Calculations on a neutral Pt vacancy in Rh$_2$Pt (space group Pnma) (24-atom cell, Rh-rich) with DFT-HSE06 (remark: doubtful: it includes the strain energy of another functional's geometry) yield a defect formation enthalpy ΔH$_f$ of 2.0 eV.
With DFT-PBEsol, we obtain for a Cu atom occupying a Ni lattice site in La$_5$Ni$_2$Al (space group Fmmm) (1 in 8) a DOS within ~0.4 eV of E$_F$ of 1.150 states/eV per atom.
With r2SCAN+D3(BJ), we obtain for a Cu atom occupying an Au lattice site in Hf$_3$Au$_2$Al (space group Fd$\bar{3}$m) (1 in 8) a ΔE$_{sub}$ of 0.5 eV.
Calculations on the (11$\bar{2}$0) surface plane of HgGa$_4$As$_4$S (space group R3m) (8.0 Å film) with DFT-HSE06 yield a calculated minimum direct band gap of 1.999 eV.
Calculations on neutral interstitial Au in KAuCdSe$_2$ (space group P$\bar{1}$) (30-atom cell, from the pure elements) with DFT-r2SCAN yield a defect formation enthalpy ΔH$_f$ of 1.8 eV.
With DFT-PBEsol, we obtain for the (101) surface of CaFeC (space group P4/nmm) (12.6 Å film) a surface energy σ of 1.5 J m-2.
Calculations on a neutral Ge-on-Ni antisite defect in Pd$_3$Ni$_3$Ge$_2$Si (space group P31m) (27-atom cell, from the pure elements) with DFT-r2SCAN yield a defect formation enthalpy ΔH$_f$ of 2.7 eV.
Calculations on a Bi atom occupying a S lattice site in GeS$_2$ (germanium(IV) sulfide) (space group P4$_2$/nmc) (1 in 16) with DFT (LDA) (remark: doubtful: it includes the strain energy of another functional's geometry) yield a ΔE$_{sub}$ of 1.4 eV.
With PBEsol+DMFT, we obtain for a neutral O vacancy (3-fold site) in BaVS$_2$O$_8$ (space group R$\bar{3}$) (36-atom cell) a max. long-lived d moment (PM state) of 2.964 Bohr magnetons and a maximum equal-time d-shell moment of 3.017 Bohr magnetons.
With DFT-HSE06, we obtain for a neutral Ca-on-Ba antisite defect in BaCa$_3$Pd (space group I4mm) (25-atom cell, from the pure elements) (remark: doubtful: it includes the strain energy of another functional's geometry) a defect formation enthalpy ΔH$_f$ of 0.0 eV.
Calculations on a neutral P vacancy (site 2 of 4) in ordered InP$_{0.5}$As$_{0.5}$ (space group Cm) (32-atom cell) with DFT-HSE06 yield a calculated largest eigenvalue gap in the neighborhood of the Fermi level of 0.419 eV and a calculated gap between the highest occupied and lowest unoccupied levels of 0.000 eV.
Calculations on the (110) surface plane of Sc$_3$CoZn$_2$ (space group P4/mmm) (9.0 Å film) with DFT-HSE06 yield a magnetization M of 0.1 μB/atom.
With DFT (LDA), we obtain for the (101) surface of MgHf2Ir3 (space group P4/mmm) (6.0 Å film) a DOS within ~0.2 eV of E$_F$ of 0.622 states/eV per atom.
Calculations on a neutral In vacancy (site 1 of 4) in ordered In$_{0.625}$Al$_{0.375}$N (space group Pm) (32-atom cell, from the pure elements) with PET-OMat-S (machine-learned potential) yield a defect formation enthalpy ΔH$_f$ of 5.6 eV.
With HISS, we obtain for the (10-10) surface of Ti6N2O (space group P-31m) (13.4 Å film) (remark: doubtful: it includes the strain energy of another functional's geometry) a surface energy σ of 3.0 J m-2.
With DFT-r2SCAN, we obtain for Mg$_2$PdSn$_2$ (space group I4$_1$/amd) a DOS within ~0.2 eV of E$_F$ of 0.200 states/eV per atom.